formula, space group, theory, result
C3 Ga3 Ta2 Y4, C2/c, r²SCAN, "number of electrons in occupied 2p states per C atom 3.3; carbon 2p band centre (filled states only, Fermi level at zero) -3.03 eV"
Cs1 Eu1 O8 W2, C2/c, r²SCAN, number of electrons in occupied 5d states per W atom 3.1; occupied W 5d band center relative to the valence band maximum -3.79 eV; number of electrons in occupied 2p states per O atom 4.8; occupied O 2p band center relative to the valence band maximum -2.10 eV
B5 H1 O10 Sr2, P21/c, r²SCAN, number of electrons in occupied 1s states per H atom 0.3; occupied H 1s band center relative to the valence band maximum -6.30 eV; number of electrons in occupied 2p states per B atom 1.1; occupied B 2p band center relative to the valence band maximum -5.13 eV; number of electrons in occupied 2p states per O atom 5.0; occupied O 2p band center relative to the valence band maximum -2.91 eV
Au1 P2 Y1, P4/nmm, r²SCAN, "number of electrons in occupied 4d states per Y atom 2.1; number of electrons in occupied 5d states per Au atom 9.7; gold 5d band centre (filled states only, Fermi level at zero) -4.61 eV; number of electrons in occupied 3p states per P atom 3.7; phosphorus 3p band centre (filled states only, Fermi level at zero) -2.92 eV"
Ba2NiTe4O10Cl2, P-1, r2SCAN+U, number of electrons in occupied 5p states per Te atom 1.9; occupied Te 5p band center relative to the valence band maximum -4.16 eV; number of electrons in occupied 3p states per Cl atom 5.7; occupied Cl 3p band center relative to the valence band maximum -1.56 eV; number of electrons in occupied 2p states per O atom 5.1; occupied O 2p band center relative to the valence band maximum -2.58 eV
Ba2 Cu2 F12 Ni1, P-1, r2SCAN+U, number of electrons in occupied 2p states per F atom 5.7; occupied F 2p band center relative to the valence band maximum -3.00 eV
As5 Hf1 Sc4, Immm, r²SCAN, "number of electrons in occupied 3d states per Sc atom 1.8; scandium 3d band centre (filled states only, Fermi level at zero) -2.93 eV; number of electrons in occupied 5d states per Hf atom 2.9; number of electrons in occupied 4s states per As atom 1.6; arsenic 4s band centre (filled states only, Fermi level at zero) -11.33 eV; number of electrons in occupied 4p states per As atom 4.0"
K2 O6 Pa1 Pu1, P4/mmm, r2SCAN+U, number of electrons in occupied 3p states per K atom 6.0; occupied K 3p band center relative to the valence band maximum -12.06 eV; number of electrons in occupied 6d states per Pa atom 1.6; occupied Pa 6d band center relative to the valence band maximum -3.01 eV; number of electrons in occupied 5f states per Pa atom 1.5; occupied Pa 5f band center relative to the valence band maximum -1.84 eV
CaLaCuGe3, Fmmm, r²SCAN, "number of electrons in occupied 5d states per La atom 2.2; lanthanum 5d band centre (filled states only, Fermi level at zero) -2.52 eV; number of electrons in occupied 4f states per La atom 0.2; lanthanum 4f band centre (filled states only, Fermi level at zero) -1.93 eV; number of electrons in occupied 3d states per Cu atom 9.7; copper 3d band centre (filled states only, Fermi level at zero) -3.66 eV"
BaMn(SO4)2, C2/m, r2SCAN+U, number of electrons in occupied 5p states per Ba atom 6.0; occupied Ba 5p band center relative to the valence band maximum -11.55 eV; number of electrons in occupied 3d states per Mn atom 5.1; occupied Mn 3d band center relative to the valence band maximum -1.80 eV; number of electrons in occupied 3p states per S atom 1.2; occupied S 3p band center relative to the valence band maximum -7.17 eV
Ag1 Cl5 Cs2 Mn1, Cmc21, r2SCAN+U+rVV10, number of electrons in occupied 5p states per Cs atom 6.0; occupied Cs 5p band center relative to the valence band maximum -6.53 eV; number of electrons in occupied 4d states per Ag atom 9.9; occupied Ag 4d band center relative to the valence band maximum -1.57 eV; number of electrons in occupied 3d states per Mn atom 5.2; occupied Mn 3d band center relative to the valence band maximum -2.93 eV
La2Pt3Zn5, Ibam, r²SCAN, "number of electrons in occupied 3d states per Zn atom 10; zinc 3d band centre (filled states only, Fermi level at zero) -7.39 eV"
Cu2 In1 Sc2, P4/mbm, r²SCAN, "number of electrons in occupied 3d states per Sc atom 1.9; scandium 3d band centre (filled states only, Fermi level at zero) -1.84 eV; number of electrons in occupied 3d states per Cu atom 9.7; copper 3d band centre (filled states only, Fermi level at zero) -3.46 eV; number of electrons in occupied 5s states per In atom 1.2; indium 5s band centre (filled states only, Fermi level at zero) -5.89 eV"
As2 Zn1 Zr6, P-62m, r²SCAN, "number of electrons in occupied 4d states per Zr atom 3.2; zirconium 4d band centre (filled states only, Fermi level at zero) -1.50 eV; number of electrons in occupied 3d states per Zn atom 9.9; zinc 3d band centre (filled states only, Fermi level at zero) -7.17 eV; number of electrons in occupied 4s states per As atom 1.5; arsenic 4s band centre (filled states only, Fermi level at zero) -11.53 eV"
Bi4 O3 Sr10, I4/mmm, r2SCAN+rVV10, "number of electrons in occupied 6s states per Bi atom 1.8; bismuth 6s band centre (filled states only, Fermi level at zero) -11.70 eV; number of electrons in occupied 6p states per Bi atom 4.9; bismuth 6p band centre (filled states only, Fermi level at zero) -3.23 eV; number of electrons in occupied 2p states per O atom 5.4; oxygen 2p band centre (filled states only, Fermi level at zero) -5.39 eV"
C1 Co1 Cr1 Si2 Y2, Cm, r²SCAN, "number of electrons in occupied 4d states per Y atom 2.1; number of electrons in occupied 3d states per Cr atom 5.2; chromium 3d band centre (filled states only, Fermi level at zero) -2.16 eV; number of electrons in occupied 3d states per Co atom 7.9; cobalt 3d band centre (filled states only, Fermi level at zero) -2.17 eV; number of electrons in occupied 3p states per Si atom 3.0"
Al3 Gd2 Ni3 Y1, Amm2, r²SCAN, "number of electrons in occupied 5d states per Gd atom 2.3; gadolinium 5d band centre (filled states only, Fermi level at zero) -2.23 eV; number of electrons in occupied 4f states per Gd atom 7.1; gadolinium 4f band centre (filled states only, Fermi level at zero) -4.82 eV; number of electrons in occupied 4d states per Y atom 2.2; yttrium 4d band centre (filled states only, Fermi level at zero) -2.20 eV"
Mn1 Te3 Zn2, Cc, r2SCAN+rVV10, number of electrons in occupied 3d states per Zn atom 10; occupied Zn 3d band center relative to the valence band maximum -6.79 eV; number of electrons in occupied 3d states per Mn atom 5.4; occupied Mn 3d band center relative to the valence band maximum -2.94 eV; number of electrons in occupied 5s states per Te atom 1.9; occupied Te 5s band center relative to the valence band maximum -10.98 eV
Ba1 Ga2 Rh2, I4/mmm, r²SCAN, "number of electrons in occupied 5p states per Ba atom 5.9; barium 5p band centre (filled states only, Fermi level at zero) -13.41 eV; number of electrons in occupied 4d states per Rh atom 8.5; rhodium 4d band centre (filled states only, Fermi level at zero) -2.35 eV; number of electrons in occupied 4s states per Ga atom 1.3; gallium 4s band centre (filled states only, Fermi level at zero) -6.59 eV"
MgGa2I8, C2/m, r2SCAN+rVV10, number of electrons in occupied 4s states per Ga atom 1.1; occupied Ga 4s band center relative to the valence band maximum -6.93 eV; number of electrons in occupied 4p states per Ga atom 1.8; number of electrons in occupied 5p states per I atom 5.3; occupied I 5p band center relative to the valence band maximum -1.53 eV
Au2 Si2 U1, P4/nmm, r²SCAN, "number of electrons in occupied 3p states per Si atom 2.9; silicon 3p band centre (filled states only, Fermi level at zero) -4.17 eV"
C15H12Cl2N2O2, P-1, r2SCAN+rVV10, number of electrons in occupied 2p states per C atom 2.7; occupied C 2p band center relative to the valence band maximum -5.13 eV; number of electrons in occupied 1s states per H atom 0.7; occupied H 1s band center relative to the valence band maximum -5.97 eV; number of electrons in occupied 2p states per O atom 4.4; occupied O 2p band center relative to the valence band maximum -3.80 eV
Br6 Hf1 In2, R-3, r2SCAN+rVV10, number of electrons in occupied 5s states per In atom 2.0; occupied In 5s band center relative to the valence band maximum -2.10 eV; number of electrons in occupied 5p states per In atom 0.8; number of electrons in occupied 5d states per Hf atom 2.5; number of electrons in occupied 4p states per Br atom 5.3; occupied Br 4p band center relative to the valence band maximum -2.22 eV
Ba2 Pt4 Sb3 Sn1, P-4m2, r²SCAN, "number of electrons in occupied 5p states per Ba atom 6.0; barium 5p band centre (filled states only, Fermi level at zero) -13.45 eV; number of electrons in occupied 5d states per Pt atom 9.2; platinum 5d band centre (filled states only, Fermi level at zero) -3.37 eV; number of electrons in occupied 5s states per Sn atom 1.6; tin 5s band centre (filled states only, Fermi level at zero) -7.44 eV"